Calculated properties

Crystal & Space group & Case & Method & Remark & Result \\
\hline
oxidative attack of aqueous HO2⁻ on the Ge–Si bond of the Ge(SiH3)(OH)2–SiH3 cluster model of SiGe & - & extra explicit H2O: 3, etchant: 1 mol/L, reaction type: multistep oxidation & PBE0-D3(BJ)/SMD//B3LYP-D4 & this method missed its lab check; no saddle was found, so a constrained structure stands in for it & Gibbs energy of the first transition state relative to the separated reactants (Ge-O forms, 25 °C) 27.1 kJ/mol \\
gas-phase silylation Ti(N(CH3)2)2Cl2 + SiH4 → Ti(N(CH3)2)(SiH3)Cl2 + HN(CH3)2 & - & - & ωB97X-D3(BJ) & - & Ti-N distance (reacting bond in the first reactant) 1.84 Å; Ti-N Mayer bond order (reacting bond in the first reactant) 1.15; Hirshfeld charge on the Ti in the first reactant 0.45 e; H-Si distance (reacting bond in the second reactant) 1.48 Å; H-Si Mayer bond order (reacting bond in the second reactant) 0.96 \\
bare W(110) slab & - & reaction Hf(NMe2)4 → C8H23HfN4* + H* (by C-H scission; Hf(NMe2)4 = tetrakis(dimethylamido)hafnium) at a full inhibitor layer of butanoic acid (bound by nPrCOOH → C4H7O* + O* + ½ H2; 4.0 per nm²), less one molecule per cell,, 1.48 nm² supercell & r2SCAN+rVV10 & not checked against measurements & transition-state energy (relative to the separated reactants) -0.81 eV; activation barrier (from the adsorbed state) 0.43 eV; shift of the transition-state energy by the inhibitor (inhibited less uninhibited surface, each at its best site) 2.81 eV; reaction energy (from the separated reactants to the adsorbed products) -1.73 eV \\
nickel monoaluminide (NiAl) & No. 221 & unsupported (110) film with a thickness of 1.21 nm, made, 6 atomic planes, ordered array of 8.6 O adatoms per nm² on the upper surface, at 300 K, current flow in the [001] direction & PBEsol on rescaled r2SCAN geometries & not checked against measurements & ballistic conductance per width 11.6 G₀/nm; ballistic conductance per cross-sectional area 0.743 ×10¹⁵ S/m²; ratio to the bulk's ballistic conductance per area 0.746; ratio to the bulk's conductivity (at the same constant relaxation time) 0.549; ratio to the clean film's ballistic conductance (along the same crystal direction) 0.742 \\